DFT results

According to PBEsol+DMFT, HfRu2B2 (I4/mmm) has a highest long-lived on-site d-electron moment in the paramagnetic (PM) phase of 0.102 μ_B, a maximum short-time (τ = 0) d-shell moment of 1.520 μ_B and a mass enhancement m*/m of 1.106. According to PBEsol+DMFT, monoclinic BeMn4Se2Te3 (Cm, #8) (lattice parameters set to BeCd4Se2Te3 values) has a highest long-lived on-site d-electron moment in the paramagnetic (PM) phase of 4.861 μ_B and a maximum short-time (τ = 0) d-shell moment of 4.875 μ_B. According to PBEsol+DMFT, tetragonal BaNi2As2 (I4/mmm) has a highest long-lived on-site d-electron moment in the paramagnetic (PM) phase of 0.075 μ_B, a maximum short-time (τ = 0) d-shell moment of 1.006 μ_B and a mass enhancement m*/m of 1.254. According to PBEsol+DMFT, Ag2FeSiS4 (Fmm2) has a highest long-lived on-site d-electron moment in the paramagnetic (PM) phase of 3.726 μ_B and a maximum short-time (τ = 0) d-shell moment of 3.773 μ_B. According to PBEsol+DMFT, trigonal W3MoSi2C6 (P3m1, #156) has a highest long-lived on-site d-electron moment in the paramagnetic (PM) phase of 0.177 μ_B, a maximum short-time (τ = 0) d-shell moment of 1.736 μ_B and a mass enhancement m*/m of 1.042. At the PBEsol+DMFT level, orthorhombic RhPtZnIn (Pmmm, #47) shows a highest long-lived on-site d-electron moment in the paramagnetic (PM) phase of 0.035 μ_B, a maximum short-time (τ = 0) d-shell moment of 1.102 μ_B and a mass enhancement m*/m of 1.071. According to PBEsol+DMFT, monoclinic CuF3 (C2/m, #12) (-2.4% (001) biaxial strain, out-of-plane dimension fixed) has a highest long-lived on-site d-electron moment in the paramagnetic (PM) phase of 1.789 μ_B and a maximum short-time (τ = 0) d-shell moment of 1.838 μ_B. According to PBEsol+DMFT, tetragonal NbZr5N6 (P4/mmm, #123) has a highest long-lived on-site d-electron moment in the paramagnetic (PM) phase of 0.125 μ_B, a maximum short-time (τ = 0) d-shell moment of 1.614 μ_B and a mass enhancement m*/m of 1.040. According to PBEsol+DMFT, Ruddlesden-Popper Sr3Fe2O6 (I4/mmm, #139) (+3% shear, axes [001] and [110]) (remark: not the ground state) has a highest long-lived on-site d-electron moment in the paramagnetic (PM) phase of 4.626 μ_B and a maximum short-time (τ = 0) d-shell moment of 4.661 μ_B. At the PBEsol+DMFT level, tetragonal TiVCo2Sb2 (P-4m2, #115) shows a highest long-lived on-site d-electron moment in the paramagnetic (PM) phase of 1.130 μ_B, a maximum short-time (τ = 0) d-shell moment of 2.173 μ_B and a mass enhancement m*/m of 1.799. At the PBEsol+DMFT level, hexagonal LaLuNi6Cu4 (P6/mmm, #191) shows a highest long-lived on-site d-electron moment in the paramagnetic (PM) phase of 0.126 μ_B, a maximum short-time (τ = 0) d-shell moment of 1.002 μ_B and a mass enhancement m*/m of 1.525. According to PBEsol+DMFT, InVO4 (Cmcm) (+1.5% shear strain between [010] and [001]) has a highest long-lived on-site d-electron moment in the paramagnetic (PM) phase of 0.000 μ_B and a maximum short-time (τ = 0) d-shell moment of 1.476 μ_B. At the PBEsol+DMFT level, MnP-type PdSi (Pnma) (-2.4% uniaxial strain along [001]) shows a highest long-lived on-site d-electron moment in the paramagnetic (PM) phase of 0.000 μ_B, a maximum short-time (τ = 0) d-shell moment of 0.780 μ_B and a mass enhancement m*/m of 1.012. According to PBEsol+DMFT, monoclinic Ba2TcH7 (Cm, #8) has a highest long-lived on-site d-electron moment in the paramagnetic (PM) phase of 0.000 μ_B and a maximum short-time (τ = 0) d-shell moment of 1.436 μ_B. At the PBEsol+DMFT level, triclinic TaMoCoPt (P-1, #2) shows a highest long-lived on-site d-electron moment in the paramagnetic (PM) phase of 0.215 μ_B, a maximum short-time (τ = 0) d-shell moment of 1.745 μ_B and a mass enhancement m*/m of 1.245. At the PBEsol+DMFT level, cubic VW (Pm-3m, #221) shows a highest long-lived on-site d-electron moment in the paramagnetic (PM) phase of 0.126 μ_B, a maximum short-time (τ = 0) d-shell moment of 1.780 μ_B and a mass enhancement m*/m of 1.114. At the PBEsol+DMFT level, β-NiAl shows a highest long-lived on-site d-electron moment in the paramagnetic (PM) phase of 0.035 μ_B, a maximum short-time (τ = 0) d-shell moment of 0.929 μ_B and a mass enhancement m*/m of 1.154. According to PBEsol+DMFT, orthorhombic Mg2Ni4AsP3 (Amm2, #38) (+1.8% shear, axes [100] and [001]) has a highest long-lived on-site d-electron moment in the paramagnetic (PM) phase of 0.046 μ_B, a maximum short-time (τ = 0) d-shell moment of 0.956 μ_B and a mass enhancement m*/m of 1.185. According to PBEsol+DMFT, half-Heusler NbIrGe (F-43m) has a highest long-lived on-site d-electron moment in the paramagnetic (PM) phase of 0.000 μ_B and a maximum short-time (τ = 0) d-shell moment of 1.682 μ_B. According to PBEsol+DMFT, YRhSi (P4/nmm) has a highest long-lived on-site d-electron moment in the paramagnetic (PM) phase of 0.049 μ_B, a maximum short-time (τ = 0) d-shell moment of 1.197 μ_B and a mass enhancement m*/m of 1.019. According to PBEsol+DMFT, tetragonal PtNi4 (I4/m, #87) (-3% axial strain in the [110] direction) has a highest long-lived on-site d-electron moment in the paramagnetic (PM) phase of 0.330 μ_B, a maximum short-time (τ = 0) d-shell moment of 1.051 μ_B and a mass enhancement m*/m of 2.048. At the PBEsol+DMFT level, half-Heusler TiFeTe shows a highest long-lived on-site d-electron moment in the paramagnetic (PM) phase of 0.052 μ_B and a maximum short-time (τ = 0) d-shell moment of 1.639 μ_B. At the PBEsol+DMFT level, cubic V6CuAu (Pm-3, #200) shows a highest long-lived on-site d-electron moment in the paramagnetic (PM) phase of 0.506 μ_B, a maximum short-time (τ = 0) d-shell moment of 1.975 μ_B and a mass enhancement m*/m of 1.501. According to PBEsol+DMFT, tetragonal YZr2Pt2Rh (I4mm, #107) has a highest long-lived on-site d-electron moment in the paramagnetic (PM) phase of 0.079 μ_B, a maximum short-time (τ = 0) d-shell moment of 1.234 μ_B and a mass enhancement m*/m of 1.017.